Calculated properties

According to vdW-DF3-opt1, Ta<sub>2</sub>Au<sub>3</sub> in I4/mmm, no. 139 has a density of states within about 0.2 eV of the Fermi level of 0.602 states/eV per atom.
At the MS0 level, BiTaS4 in C2/m shows a density of states within about 0.2 eV of the Fermi level of 0.086 states/eV per atom.
According to optB88-vdW, Au<sub>2</sub>AgSb in P4/mmm, no. 123 (remark: doubtful) has a density of states within about 0.2 eV of the Fermi level of 0.390 states/eV per atom.
At the DFT (PBEsol) level, Pt<sub>3</sub>Cu<sub>4</sub>Sn in C2/m, no. 12 (using the Pt<sub>3</sub>Pd<sub>4</sub>Sn cell parameters) shows a density of states within about 0.2 eV of the Fermi level of 0.357 states/eV per atom.
According to DFT (PBEsol), La2VNiO6 in R-3 (+1% biaxial strain in the (0001) plane, other dimensions held) (remark: not the ground state) has a density of states within about 0.2 eV of the Fermi level of 0.567 states/eV per atom, a spin polarisation near the Fermi level of 34.49 %, a largest spin moment on one atom of 1.347 μB, an energy relative to the unstrained cell of 2.632 meV/atom and a mean in-plane stress, positive in tension of 4.028 GPa.
At the optPBE-vdW level, Ir3Pb4 in R-3m (on the lattice of Ir3Sn4) shows a density of states within about 0.2 eV of the Fermi level of 0.466 states/eV per atom.
At the OFR2 level, beta-NiZn in Pm-3m, no. 221 shows a density of states within about 0.2 eV of the Fermi level of 0.586 states/eV per atom and a mean Fermi velocity of 4.664 10⁵ m/s.
According to DFT (PBEsol), Ti<sub>3</sub>MoAl<sub>2</sub> in P4/mmm, no. 123 has a density of states within about 0.2 eV of the Fermi level of 0.657 states/eV per atom.
At the LAK level, Sc<sub>4</sub>PtAg<sub>3</sub> in P4/mmm, no. 123 shows a density of states within about 0.2 eV of the Fermi level of 0.660 states/eV per atom.
At the HSE06 hybrid DFT level, Sc<sub>2</sub>SbTe in Pmmn, no. 59 (using the Sc<sub>2</sub>SbSe cell parameters) shows a density of states within about 0.2 eV of the Fermi level of 0.354 states/eV per atom.
At the r2SCAN meta-GGA level, trigonal BaSi2 in P-3m1 (-1.6% uniaxial strain along [11-20]) shows a density of states within about 0.2 eV of the Fermi level of 0.282 states/eV per atom, a mean Fermi velocity of 5.739 10⁵ m/s, an energy relative to the unstrained cell of 1.920 meV/atom and a uniaxial stress, positive in tension of -1.580 GPa.
According to optB88-vdW, Ti2NbSiGe5 in C2 has a density of states within about 0.2 eV of the Fermi level of 0.346 states/eV per atom.
At the DFT (PBEsol) level, Ca<sub>2</sub>NiCd<sub>3</sub>Ga<sub>4</sub> in P-4m2, no. 115 (using the Ca<sub>2</sub>NiAu<sub>3</sub>Ga<sub>4</sub> cell parameters) (remark: doubtful) shows a density of states within about 0.2 eV of the Fermi level of 0.493 states/eV per atom.
At the DFT (PBEsol) level, Mn<sub>3</sub>CoAl<sub>4</sub> in P4/mmm, no. 123 shows a density of states within about 0.2 eV of the Fermi level of 0.469 states/eV per atom, a spin polarisation near the Fermi level of -30.12 % and a largest spin moment on one atom of 2.257 μB.
At the DFT-LDA level, V<sub>5</sub>Pd in P4/mmm, no. 123 shows a density of states within about 0.2 eV of the Fermi level of 1.150 states/eV per atom.
According to HSE12s, Au4Li4Ge in I4/mmm has a density of states within about 0.2 eV of the Fermi level of 0.282 states/eV per atom.
At the TM level, AgSnGe<sub>2</sub>Te<sub>4</sub> in P2/m, no. 10 (+0.75% strain applied along the [010] axis) shows a density of states within about 0.2 eV of the Fermi level of 0.455 states/eV per atom.
According to r2SCAN meta-GGA, Sc4SSe5 in C2/m (+2.4% uniaxial strain along [100]) has a density of states within about 0.2 eV of the Fermi level of 0.064 states/eV per atom, an energy relative to the unstrained cell of 3.810 meV/atom and a uniaxial stress, positive in tension of 2.105 GPa.
According to LAK, CaAuBi in P6<sub>3</sub>mc, no. 186 (ε<sub>biax</sub> = +3% in the (0001) plane) has a density of states within about 0.2 eV of the Fermi level of 0.156 states/eV per atom, an energy relative to the unstrained cell of 15.27 meV/atom and a mean in-plane stress, positive in tension of 2.718 GPa.
At the r2SCAN meta-GGA level, IrCo<sub>5</sub>Ag<sub>2</sub> in Amm2, no. 38 (-1% strain applied along the [001] axis) shows a density of states within about 0.2 eV of the Fermi level of 0.697 states/eV per atom, a spin polarisation near the Fermi level of -63.50 %, a largest spin moment on one atom of 2.098 μB, an energy relative to the unstrained cell of 0.588 meV/atom and a uniaxial stress, positive in tension of -1.389 GPa.
According to r2SCAN meta-GGA, NiSe<sub>2</sub> in C2/m, no. 12 (under biaxial strain of +3.6% in the (001) plane, other dimensions fixed) has a density of states within about 0.2 eV of the Fermi level of 0.551 states/eV per atom, an energy relative to the unstrained cell of 28.78 meV/atom and a mean in-plane stress, positive in tension of 6.487 GPa.
At the HSE06 hybrid DFT level, Mg<sub>2</sub>LaSmCu<sub>4</sub> in P-6m2, no. 187 (+1% strain applied along the [0001] axis) shows a density of states within about 0.2 eV of the Fermi level of 0.517 states/eV per atom, a spin polarisation near the Fermi level of 18.22 % and a largest spin moment on one atom of 5.712 μB.
At the r2SCAN meta-GGA level, PdCuPSeS in Cmc21 (on the lattice of PdCuAsSeS) shows a density of states within about 0.2 eV of the Fermi level of 0.279 states/eV per atom.
At the vdW-DF-cx level, Co<sub>2</sub>NiAg in P2<sub>1</sub>/m, no. 11 shows a density of states within about 0.2 eV of the Fermi level of 1.083 states/eV per atom, a spin polarisation near the Fermi level of -69.80 % and a largest spin moment on one atom of 1.626 μB.